Calculated properties

With r2SCAN meta-GGA, we obtain for Cu2As2O7 [C2/c] a C11 of 66.9 GPa, a C12 of 40.1 GPa, a C13 of 52.5 GPa, a C22 of 210 GPa, a C23 of 101 GPa and a C33 of 177 GPa. Calculations on RbAcTa2O7 [P4/mmm] with r2SCAN meta-GGA yield a hull distance of 6 meV atom⁻¹, a crystal binding energy relative to isolated atoms of 6.86 eV atom⁻¹, a ρ_calc of 7.58 g/cm3 and an energy of formation including the spin-orbit interaction of -3.213 eV atom⁻¹. With r2SCAN meta-GGA, we obtain for Ca2Cu4GeSi3 [P-4m2] a Ca 3d projected DOS at the Fermi level (states/eV per Ca atom) of 0.27, a Cu 3d projected DOS at the Fermi level (states/eV per Cu atom) of 0.13, a Ge 4s projected DOS at the Fermi level (states/eV per Ge atom) of 0.082, a Ge 4p projected DOS at the Fermi level (states/eV per Ge atom) of 0.30 and a Si 3p projected DOS at the Fermi level (states/eV per Si atom) of 0.48. Calculations on TaWPd6 [Pmm2] with r2SCAN meta-GGA yield a ratio of absorption cross-section to particle volume for a small sphere suspended in water at wavelengths of 400 to 700 nm of 8.5 μm²/μm³ and a ratio of absorption cross-section to particle volume for a small sphere suspended in water at wavelengths of 700 to 1350 nm of 3.2 μm²/μm³. Calculations on Ti3Ni2Ga4 [C2/m] with r2SCAN meta-GGA yield a volume of 14.3 Å^3/atom. Calculations on Y2NiAlO6 [P21/c] with r2SCAN+U yield an avg. spin mag. moment per Ni (own + induced) of 1 μB. With r2SCAN meta-GGA, we obtain for CaPtAs [P-6m2] a Pt 5d PDOS per atom integrated over occupied states of 9.2, a barycentre of the filled part of the Pt 5d band referenced to the Fermi energy of -3.27 eV, an As 4s PDOS per atom integrated over occupied states of 1.7, a barycentre of the filled part of the As 4s band referenced to the Fermi energy of -11.49 eV, an As 4p PDOS per atom integrated over occupied states of 4.1 and a barycentre of the filled part of the As 4p band referenced to the Fermi energy of -3.43 eV. With HSE06 hybrid DFT, we obtain for Cs4As2S5 [Cm] a calculated VBM–CBM gap of 3.01 eV. Calculations on ScCoGa [P63/mmc] with r2SCAN meta-GGA yield an avg. spin mag. moment per Co (own + induced) of 0.99 μB. With r2SCAN+rVV10, we obtain for Eu2GeI6 [P-31m] a shortest Ge–I bond length of 3.03 angstrom and a shortest Eu–I bond length of 3.22 angstrom. With HSE06 hybrid DFT, we obtain for Ba6Sb2N [Cmce] a calculated VBM–CBM gap of 0.00 eV. Calculations on Ba4AgTe3 [Pmmm] with r2SCAN+rVV10 yield a formation energy from the elements of -1.55 eV atom⁻¹.